DFT results

hexagonal SmRhSn (P-62m), dilute Sc impurity; r²SCAN (remark: it replaces Sm; with a chemical potential of -1.79 eV for the replaced atom); solution energy referenced to the solute's elemental chemical potential -1.46 eV
β-tin (I41/amd), dilute Nb impurity; r²SCAN (remark: it replaces Sn); solution energy referenced to the solute's elemental chemical potential 1.51 eV; ΔV -6.1 Å³ per solute atom; magnetic moment m of the solute 1.0 μB; strongest solute–vacancy binding energy among neighboring sites -0.16 eV
orthorhombic Y3Cu4Ge4 (Immm), dilute Sb impurity; r²SCAN (remark: it replaces Ge; with a chemical potential of -0.69 eV for the replaced atom); solution energy referenced to the solute's elemental chemical potential -0.78 eV
orthorhombic scandium digermanide (Cmcm), dilute Fe impurity; r²SCAN (remark: it replaces Ge; with a chemical potential of 0.0 eV for the replaced atom); solution energy referenced to the solute's elemental chemical potential 1.20 eV
eta-manganese(II) nitride (I4/mmm), dilute Cu impurity; r²SCAN (remark: it replaces Mn; with a chemical potential of -0.29 eV for the replaced atom); solution energy referenced to the solute's elemental chemical potential 0.81 eV
tetragonal La3In4Ge (I4/mcm), dilute As impurity; r²SCAN (remark: it replaces Ge; with a chemical potential of -0.89 eV for the replaced atom); solution energy referenced to the solute's elemental chemical potential -2.44 eV
tetragonal Ba2IrO4 (I4/mmm), dilute Hf impurity; r²SCAN (remark: it replaces Ir; with a chemical potential of -0.37 eV for the replaced atom); solution energy referenced to the solute's elemental chemical potential -9.81 eV
α-zirconium (P63/mmc), dilute Y impurity; r²SCAN (remark: it replaces Zr); solution energy referenced to the solute's elemental chemical potential 0.30 eV; solution energy at the solubility limit 0.30 eV; ΔV 6.5 Å³ per solute atom; strongest solute–vacancy binding energy among neighboring sites 0.13 eV
1T-titanium diselenide, dilute Zn impurity; r²SCAN+rVV10 (remark: it replaces Ti; with a chemical potential of -3.91 eV for the replaced atom); solution energy referenced to the solute's elemental chemical potential -0.13 eV
C49 TiSi2 (Cmcm), dilute La solute; r²SCAN (remark: it replaces Ti; with a chemical potential of -1.64 eV for the replaced atom); solution energy referenced to the solute's elemental chemical potential 1.75 eV
hexagonal Ti6Si2B (P-62m), dilute Cr impurity; r²SCAN (remark: it replaces Ti; with a chemical potential of -0.11 eV for the replaced atom); solution energy referenced to the solute's elemental chemical potential 0.47 eV
WC-type molybdenum mononitride, dilute Ba replacing Mo (BaMo); r²SCAN (remark: with a chemical potential of 0.0 eV for the replaced atom); solution energy referenced to the solute's elemental chemical potential 4.34 eV